First-principles data

CoNiSi4 [R-3m, No. 166] by DFT (PBE) => electronic density of states near the Fermi level (within about 0.2 eV) 0.194 states/eV per atom
CoCu2 (001) surface [I4/mmm, No. 139], 11.2 Å film by DFT (PBE) => electronic density of states near the Fermi level (within about 0.2 eV) 0.911 states/eV per atom, spin polarization P close to the Fermi level -62.64 %, maximum spin magnetic moment on a single atom 1.655 μ_B
ordered Ta0.5Nb0.5N (11-20) surface [P-6m2, No. 187], 7.4 Å film by DFT-LDA => electronic density of states near the Fermi level (within about 0.2 eV) 0.506 states/eV per atom
B2 HfRu [Pm-3m], (110) surface, 11.5 Å film by DFT (PBE) => electronic density of states near the Fermi level (within about 0.2 eV) 0.607 states/eV per atom
CoNi2Si6 (100) surface [I4/mmm, No. 139], 5.7 Å film by r2SCAN meta-GGA => electronic density of states near the Fermi level (within about 0.2 eV) 0.476 states/eV per atom
ordered NiGe0.5Si0.5 [Pmm2, No. 25] by DFT (PBEsol) => electronic density of states near the Fermi level (within about 0.2 eV) 0.310 states/eV per atom, Fermi-surface average of v_F 5.784 10⁵ m/s
MoP [P-6m2, No. 187] by DFT (PBE) => electronic density of states near the Fermi level (within about 0.2 eV) 0.378 states/eV per atom, Fermi-surface average of v_F 6.338 10⁵ m/s
B20 MnSi (001) surface, 8.9 Å film by DFT (PBEsol) => electronic density of states near the Fermi level (within about 0.2 eV) 0.564 states/eV per atom, spin polarization P close to the Fermi level -36.30 %, maximum spin magnetic moment on a single atom 2.568 μ_B